Simulation summary

According to HSE, LaRhGe (P4/nmm, no. 129) has an average volume per atom of 22.4 Å^3/atom.